First-principles data

| compound | space group | method | theoretical density [g/cm³] | lab value |
|---|---|---|---|---|
| tetragonal Ir4 Y5 Zn1 | P4/mmm | r2SCAN | 10.4 | - |
| cubic Co3 Sb4 Th3 | I-43d | r2SCAN | 10.1 | - |
| CaB3O4(OH)3·H2O | P21 | r2SCAN | 2.46 | Ca2B6O11(H2O)5 (colemanite, P21/c): density 2.4 g/cm³ (specific gravity) |
| Rh2CoAl | Fm-3m | r2SCAN | 9.32 | - |